compound  symmetry  case  theory  remark  energy of formation [eV/atom]
Ta2BP  R-3m  -  SevenNet-0 (machine-learned potential)  -  -0.89
ordered Ga0.5Al0.5As  Pmn21, orthorhombic  -  LDA  doubtful: it includes the strain energy of another functional's geometry  -0.39
trirutile-type Bi2MgO6  -  -  SevenNet-l3i5 (machine-learned potential)  -  -1.24
ordered W0.5Mo0.5Te2  Pmn21, orthorhombic  2D slab, 1-layer-thick film  PBE+D3(BJ)  -  -0.05
Sc2GaAl3N6  C2/m  -  MACE-MPA-0 (machine-learned potential)  -  -1.16
Al18Ta4TiW  Cmmm, orthorhombic  -  PET-OMat-S (machine-learned potential)  -  -0.30
AgCu2HgLa4Sb8  I-42m, tetragonal  -  PET-MAD-S 1.6 (machine-learned potential)  -  -0.78
RuPtGeSi  P21  -  PBE  -  -0.39
C3Si5  Cm, monoclinic  -  PET-MAD-S 1.6 (machine-learned potential)  -  0.36
Al2CoNi  P21, monoclinic  -  PBEsol  -  -0.51
BaBiCl8La  C2, monoclinic  -  PET-OMat-S (machine-learned potential)  -  -2.08
ordered Sn0.5Ge0.5Se0.5S0.5  Amm2, orthorhombic  -  r2SCAN  doubtful: it includes the strain energy of another functional's geometry  -0.23
InO6TlV2  R3, rhombohedral  -  PBE  doubtful: it includes the strain energy of another functional's geometry  -1.59
In6SSe5  Cm, monoclinic  2D slab, 1-layer-thick film  rev-vdW-DF2  -  -0.45
ordered Hf0.5Ti0.5NBr0.5Cl0.5  Pm, monoclinic  -  PBE+D3(BJ)  -  -1.68
Au2CuSn3  P-31m, trigonal  -  revPBE+D3(BJ)  -  -0.06